r²SCAN with spin-orbit coupling in second variation predicts that MAB phase AlB₂Mn₂ has a μ_orb of the most magnetic atom (r2SCAN) of 0.005 μB.
r²SCAN gives rhombohedral MgO₆PoSr₂ (space group R3̄) a density ρ of 6.29 g/cm3, a signed distance to the hull of all other phases (positive above) of -32 meV/atom and an E_coh per atom of 4.74 eV/atom.
r²SCAN predicts that tetragonal Be₃Fe (space group I4/mmm) has a bulk modulus of 150 GPa.
r²SCAN predicts that cubic BeNi₂V (space group Fm3̄m) has a magnetic moment of 0.31 μB per atom.
r²SCAN predicts that Ag2BaTe2 (space group Pnma) has a volume of 30.4 Å^3/atom.
r²SCAN gives cubic GaLiPdTi (space group F4̄3m) (temperature: 300, doping: 20) a conductivity effective mass at an electron concentration of 10²⁰ cm⁻³ and 300 K of 2.37 m0, a N_v*K* for electrons (n = 10²⁰ cm⁻³, T = 300 K) of 3.1, an n-type PF_max (best axis, 300 K, τ = 10 fs) of 20.2 μW/(cm K²), a conductivity effective mass at a hole concentration of 10²⁰ cm⁻³ and 300 K of 1.09 m0, a Fermi surface complexity factor at room temperature for a hole concentration of 10²⁰ cm⁻³ of 11.6 and a doping-optimized p-type power factor along the most favorable axis at room temperature for a 10 fs scattering time of 47.0 μW/(cm K²).
r²SCAN+D4 gives Ge5Sb2Te5 (space group Pm) a volume of 28.4 Å^3/atom.
GGA-PBE gives cubic SiTe (space group Fm3̄m) a theoretical band gap of 0.00 eV. In experiments on SiTe (amorphous), the optical gap is 1.24 eV (mobility edge to mobility edge transition, pump-probe reflectivity).
r²SCAN predicts that orthorhombic CsNb₂O₄ (space group Pmc2₁) has a highest magnetic moment on any atom of 0.13 μB, a saturation magnetic polarisation J_s of 0.05 T and an absolute spin polarisation at the Fermi level of 68 %.
r²SCAN+rVV10 gives monoclinic I₃PS (space group P2₁/m) a volume of 36.5 Å^3/atom.
HSE06 predicts that trigonal AlMgNaP₂ (space group P3m1) has a theoretical band gap of 2.20 eV.
GGA-PBEsol gives chalcopyrite CuGaTe2 (space group I-42d) a magnetic moment of 0.00 μB per atom.